Calculated properties

Crystal & Symmetry & Method & Result & experimental value \\
\hline
Ga3PSe3 & Pmn21 & r²SCAN+rVV10 & calculated smallest valence-to-conduction band separation at the same k-point 1.17 eV & - \\
Ag$_{2}$O$_{3}$ (silver(III) oxide) & Fdd2 & HSE06 & calculated smallest valence-to-conduction band separation at the same k-point 2.12 eV; calculated energy gap including spin-orbit interaction 1.91 eV; volumetric mass density 6.90 g/cc; formation energy with respect to competing phases 318 meV atom⁻¹ & density 7.084 g/cm³ \\
Al4Bi3As & P-43m & HSE06 & calculated smallest valence-to-conduction band separation at the same k-point 0.63 eV & - \\
ZrGe$_{2}$O$_{6}$ & Pbcn & HSE06 & calculated smallest valence-to-conduction band separation at the same k-point 4.87 eV; calculated energy gap including spin-orbit interaction 4.87 eV & - \\
tetragonal hafnium tetrafluoride & - & HSE06 & calculated smallest valence-to-conduction band separation at the same k-point 8.28 eV; calculated energy gap including spin-orbit interaction 8.27 eV & - \\
AgCd2AlTe4 & I-42m & HSE06+D3 & calculated smallest valence-to-conduction band separation at the same k-point 1.97 eV; volumetric mass density 5.77 g/cc; formation energy with respect to competing phases 2 meV atom⁻¹ & - \\
MgCdSi$_{2}$As$_{4}$ & I$\bar{4}$ & r2SCAN & calculated smallest valence-to-conduction band separation at the same k-point 1.58 eV; calculated energy gap including spin-orbit interaction 1.51 eV & - \\
YMoN$_{3}$ & C2/c & HSE06 & calculated smallest valence-to-conduction band separation at the same k-point 3.20 eV; calculated energy gap including spin-orbit interaction 2.97 eV & - \\